Formula, Space group, Method, Remark, Formation energy [eV/atom]
YAl2InN4, I-4m2, DFT (PBEsol), -, -0.9
K2TaNbO6, Pmm2, LAK, doubtful: it includes the strain energy of another functional's geometry, -2.9
ZrBrCl, P4/nmm, TPSS, doubtful: it includes the strain energy of another functional's geometry, -0.9
LaYAu2Bi4, P4mm, DFT (PBE), -, -0.6